Computed values

Formula & Case & Method & Remark & Conduction band minimum below the vacuum level [eV] \\
\hline
Ga2SeS & sheet, two layers, turned 180°, S over Ga & PBE+D3(BJ) & doubtful & 3.8 \\